{"compound": "pristine RuAl (110) facet", "system": "C atom (bonded to 3 H and Al; one of 2 alike) of intact adsorbed AlHMe2, coverage 1.00 per nm²", "method": "r2SCAN ΔSCF on r2SCAN+rVV10 geometries", "remark": "not checked against measurements; partly dissociated, with a bond stretched by over 18%; at best metastable, as a reacted form is lower", "core-level C 1s binding-energy shift (relative to C bonded to 3 H and Al in gaseous AlHMe2, after adding the adsorbate-free surface's work function) [eV]": -2.35, "initial-state part of the C 1s shift (relative to C bonded to 3 H and Al in gaseous AlHMe2, after adding the adsorbate-free surface's work function) [eV]": -0.04, "final-state (screening) part of the C 1s shift (relative to C bonded to 3 H and Al in gaseous AlHMe2, after adding the adsorbate-free surface's work function) [eV]": -2.31}
{"compound": "clean Mo(110)", "system": "C atom (bonded to 2 H and 2 C; C-C 1.51 to 1.52 Å) of intact adsorbed BuNH2, coverage 0.89 per nm²", "method": "r2SCAN ΔSCF on r2SCAN+rVV10 geometries", "remark": "not checked against measurements", "core-level C 1s binding-energy shift (relative to C bonded to 2 H and 2 C in gaseous BuNH2, 1.52 and 1.53 Å from its heavy neighbours, after adding the adsorbate-free surface's work function) [eV]": -0.71, "initial-state part of the C 1s shift (relative to C bonded to 2 H and 2 C in gaseous BuNH2, 1.52 and 1.53 Å from its heavy neighbours, after adding the adsorbate-free surface's work function) [eV]": 1.67, "final-state (screening) part of the C 1s shift (relative to C bonded to 2 H and 2 C in gaseous BuNH2, 1.52 and 1.53 Å from its heavy neighbours, after adding the adsorbate-free surface's work function) [eV]": -2.38}
{"compound": "clean Ru(0001)", "system": "C atom (bonded to 3 H and N; one of 4 alike) of intact adsorbed Hf(NEtMe)4, coverage 0.63 per nm²", "method": "RPBE ΔSCF on r2SCAN+rVV10 geometries", "remark": "not checked against measurements", "core-level C 1s binding-energy shift (relative to C bonded to 3 H and N in gaseous Hf(NEtMe)4, after adding the adsorbate-free surface's work function) [eV]": -0.64}
{"compound": "Cl/Si(100)-(2×1) (1 ML, one Cl per dimer atom)", "system": "C atom (in C2H6N; bonded to 3 H and N; one of 4 alike) of reacted Sn(NMe2)4 (split into C4H12Cl2N2Sn (with Cl2 from the slab, with no bond to the surface) and 2 × C2H6N (on Si)), coverage 0.85 per nm²", "method": "r2SCAN ΔSCF on r2SCAN+rVV10 geometries", "remark": "not checked against measurements; other products may be lower", "core-level C 1s binding-energy shift (relative to C bonded to 3 H and N in gaseous Sn(NMe2)4) [eV]": -0.64, "initial-state part of the C 1s shift (relative to C bonded to 3 H and N in gaseous Sn(NMe2)4) [eV]": 0.91, "final-state (screening) part of the C 1s shift (relative to C bonded to 3 H and N in gaseous Sn(NMe2)4) [eV]": -1.55}